DFT (LDA) predicts that trigonal Al3PAsSb in P3m1 has an electron band mass of 0.33 m0. mBJ gives bütschliite K2CaC2O6 (-1.5% biaxial strain parallel to (0001)) an electron band mass of 1.28 m0. DFT (LDA) predicts that orthorhombic silver(I) nitrite in Imm2 has an electron band mass of 1.38 m0. DFT-PBE gives pyrite-type HAlO2 an electron band mass of 0.38 m0. PW91 predicts that BaAl2HfO6 in Imm2 has an electron band mass of 1.61 m0. DFT-PBE gives m-hafnium dioxide (-0.5% biaxial strain parallel to (010)) an electron band mass of 1.24 m0. DFT (LDA) gives trigonal ZrHfS3Se in P3m1 an electron band mass of 0.54 m0. PBE+D3(BJ) gives trigonal In4Se3S in P3m1 (+1.5% biaxial strain parallel to (0001)) (remark: doubtful: the gap is so narrow that the bands may be inverted) an electron band mass of 0.06 m0. DFT (LDA) gives WMoS2Se2 in P3m1 an electron band mass of 0.50 m0. PW91 gives W3MoO12 in I4mm (-2.4% biaxial strain in the (001) plane) (remark: doubtful: the gap is so narrow that the bands may be inverted) an electron band mass of 0.23 m0. DFT (LDA) gives orthorhombic Ba3Zr2SnO9 in Cmmm (under 10 GPa pressure) an electron band mass of 0.73 m0. revPBE gives tetragonal KScTi2O6 in P4/mmm an electron band mass of 0.68 m0. DFT-PBE gives tetragonal Ba3ZrSn2O9 in P4/mmm an electron band mass of 0.24 m0. rev-vdW-DF2 gives trigonal WSSe in P3m1 (+1.6% biaxial strain parallel to (0001)) an electron band mass of 0.42 m0. revPBE+D3 gives monoclinic Mg3Cd4HgSe8 in Pm (-1% biaxial strain parallel to (010)) an electron band mass of 0.12 m0. rVV10 gives orthorhombic AlBN2 in Pmm2 (under 3 GPa pressure) an electron band mass of 0.48 m0. mBJ predicts that tetragonal InHF2 in P4/mmm has an electron band mass of 0.47 m0. DFT-PBE predicts that triclinic TiVP4O14 in P1 (-1% biaxial strain parallel to (001)) (remark: doubtful: the gap is so narrow that the bands may be inverted) has an electron band mass of 5.17 m0. PBE+D3(BJ) predicts that chalcopyrite copper aluminum sulfide (uniaxial [100] strain of +4.5%, laterally clamped) has an electron band mass of 0.19 m0. In the lab, unstrained CuAlS2 (I-42d) shows an electron mass of 0.12 m_e (single crystal, exciton reflectivity analysis). DFT-PBE gives tetragonal Sr2HfZrO6 in P4/mbm (+1.2% biaxial strain parallel to (001)) an electron band mass of 0.66 m0. TPSS gives rhombohedral Ga5PAs4 in R3m (+1% biaxial strain parallel to (0001)) an electron band mass of 0.05 m0. DFT (LDA) predicts that orthorhombic germanium(II) oxide in Cmc21 (under 2 GPa pressure) has an electron band mass of 0.31 m0. DFT-PBE gives orthorhombic SnSiO4 in F222 (-1% biaxial strain parallel to (001)) an electron band mass of 0.61 m0. DFT-r2SCAN gives orthorhombic SrSnTi2O6 in Amm2 an electron band mass of 0.90 m0.